Li and Al co-doped wurtzite ZnO (25% and 25% of cation sites, respectively) (stress-free, one quasi-random Zn24Li12Al12O48 cell, uniform polarization reversal through the layered hexagonal structure) was studied in DFT (PBEsol) (remark: not checked against measurements), where its switching barrier Eb equals 58.1 meV per formula unit, its energy difference between the reversed and initial states at fixed dopant positions equals 2.1 meV per formula unit and its c-axis spontaneous polarization, half the polarization change on switching equals 85.7 μC/cm².

the polar o-phase of Hf0.5Zr0.5O2 (Pca2₁) ((101) film at 0% biaxial strain, one quasi-random Hf16Zr16O64 cell, uniform polarization reversal through the tetragonal structure) was studied in DFT (PBEsol) (remark: not checked against measurements), where its switching barrier Eb equals 60.4 meV per formula unit and its c-axis spontaneous polarization, half the polarization change on switching equals 54.5 μC/cm².

Pca2₁ HfO2 with 6.25% Lu on cation sites, compensated by vacancies on 1.56% of O sites ((111) film at +2% biaxial strain, one quasi-random Hf30Lu2O63 cell, lowest unconstrained path found for polarization reversal in 32 formula units) was studied in r2SCAN meta-GGA (remark: not checked against measurements; the path passes a structure below both polar states), where its switching barrier Eb equals 26.7 meV per formula unit.

Within r2SCAN meta-GGA, wurtzite AlN with Zn on 12.5% of the cation sites and Ge on 12.5% of the cation sites (stress-free, one quasi-random Al36Zn6Ge6N48 cell, lowest unconstrained path found for polarization reversal in 48 formula units) (remark: not checked against measurements) is found to have a switching barrier Eb of 85.3 meV per formula unit.

Pca2₁ HfO2 with 6.25% La on cation sites and compensating vacancies on 1.56% of O sites, dopants filling adjacent cation planes perpendicular to the b axis in turn (stress-free, Hf30La2O63 cell, lowest unconstrained path found for polarization reversal in 32 formula units) was studied in DFT-LDA (remark: not checked against measurements), where its switching barrier Eb equals 47.3 meV per formula unit.

Within DFT (PBEsol), wurtzite ZnS with Cd on 41.7% of the cation sites (stress-free, one quasi-random Zn28Cd20S48 cell, lowest unconstrained path found for polarization reversal in 48 formula units) (remark: not checked against measurements) is found to have a switching barrier Eb of 70.5 meV per formula unit.

Within r2SCAN+rVV10, polar orthorhombic (Pca21) HfO2 with S on 3.12% of the anion sites (stress-free, Hf32O62S2 cell, uniform polarization reversal with oxygen crossing the cation planes, through Pbcm) (remark: not checked against measurements) is found to have a switching barrier Eb of 118.8 meV per formula unit, an energy difference between the reversed and initial states at fixed dopant positions of 0.1 meV per formula unit and a c-axis spontaneous polarization, half the polarization change on switching of 61.1 μC/cm².

Within DFT-LDA, Y,W-codoped polar orthorhombic HfO2 (Pca2₁) with 12.5% Y and 6.25% W on the cation sites (stress-free, one quasi-random Hf26Y4W2O64 cell, lowest unconstrained path found for polarization reversal in 32 formula units) (remark: not checked against measurements; the saddle is unconfirmed; its saddle is one of uniform reversal) is found to have a switching barrier Eb of 34.2 meV per formula unit.